## a single Bi adatom on bare ZrN(100)
r2SCAN+rVV10 results
remark: the program warned about an electronic state
shortest distance to an N atom at the most stable adsorption site: 2.29 Å
adatom height at the lowest-energy site, relative to the outermost atom of the clean surface: 2.13 Å
Bader charge at the preferred adsorption site: -0.49 e
adatom spin moment magnitude (Hirshfeld) at the preferred adsorption site: 0.00 Bohr magnetons

## Re monomer on bare AlN(10-10)
r2SCAN+rVV10 results
remark: functionals disagree on its spin
shortest adatom–N bond length at the saddle point of the hop with the lowest activation energy: 1.84 Å
perpendicular height at the transition state for the most favourable hop, referenced to the clean surface's highest atom: 1.73 Å
q<sub>Bader</sub>(TS), lowest-barrier hop: -0.32 e
absolute value of the Hirshfeld-projected spin moment on the adatom, easiest-hop TS: 2.64 Bohr magnetons

## Si adatom (single, isolated) on monolayer h-BN
r2SCAN+rVV10 results
shortest distance to an N atom at the most stable adsorption site: 2.17 Å
adatom height at the lowest-energy site, relative to the outermost atom of the clean surface: 2.41 Å
Bader charge at the preferred adsorption site: 0.11 e
adatom spin moment magnitude (Hirshfeld) at the preferred adsorption site: 1.48 Bohr magnetons